Computed values

compound; symmetry; theory; remark; bulk over shear modulus; longitudinal sound speed [km/s]; transverse sound speed [km/s]; mean sound speed [km/s]; Debye temperature [K]; minimum lattice thermal conductivity [W/(m K)]
(H₃O)₂KAlF₆; Pa3̄; DFT-r2SCAN; -; 2.11; 5.02; 2.70; 3.02; 418; 1.3
Cu4Zn4Ga; I4/mmm; DFT-r2SCAN; metallic, and in good metals electrons carry most of the heat; 2.83; 4.68; 2.29; 2.57; 328; 0.94
Y₂NiGa₃; Cm; DFT-r2SCAN; metallic, and in good metals electrons carry most of the heat; 1.60; 5.01; 2.92; 3.24; 361; 0.85
ScHfPt₆; P4/mmm; DFT-r2SCAN; metallic, and in good metals electrons carry most of the heat; 2.21; 4.54; 2.41; 2.70; 319; 0.82
HoPd₃S₄; Pm3̄n; DFT-r2SCAN; metallic, and in good metals electrons carry most of the heat; 4.23; 4.74; 2.01; 2.27; 256; 0.70
SrPdInGa; R3m; DFT-r2SCAN; metallic, and in good metals electrons carry most of the heat; 2.15; 3.78; 2.03; 2.26; 231; 0.51
Fe14ZnAl; P4/mmm; DFT-r2SCAN; metallic, and in good metals electrons carry most of the heat; 2.96; 5.57; 2.69; 3.02; 394; 1.2
Ca2Ir2In3; C2/m; DFT-r2SCAN; metallic, and in good metals electrons carry most of the heat; 2.36; 3.85; 2.00; 2.24; 237; 0.55
P₂SeO₇; Pa3̄; DFT-r2SCAN; -; 3.10; 5.83; 2.77; 3.12; 389; 1.1
Pt₃B; P222₁; DFT-r2SCAN; metallic, and in good metals electrons carry most of the heat; 3.91; 4.31; 1.88; 2.12; 264; 0.78
ScZr₂InN; P4/mmm; DFT-r2SCAN; metallic, and in good metals electrons carry most of the heat; 3.43; 5.37; 2.46; 2.77; 315; 0.83
Mg2AuN; R-3m; DFT-r2SCAN; metallic, and in good metals electrons carry most of the heat; 2.39; 4.43; 2.30; 2.57; 315; 0.85
Zn₂GeAs₃; Cc; DFT-r2SCAN; metallic, and in good metals electrons carry most of the heat; 2.88; 4.31; 2.10; 2.36; 249; 0.60
Ba₄Y₂Cu₇O₁₅; Cmmm; DFT-r2SCAN; metallic, and in good metals electrons carry most of the heat; 2.23; 5.58; 2.95; 3.30; 414; 1.1
NaCo₂(SO₃)₂(OH)·H₂O; P1̄; r2SCAN+U+rVV10; -; 2.19; 5.12; 2.73; 3.05; 409; 1.2
SnSe₃; P2₁/m; r2SCAN+rVV10; -; 1.35; 2.77; 1.69; 1.87; 185; 0.38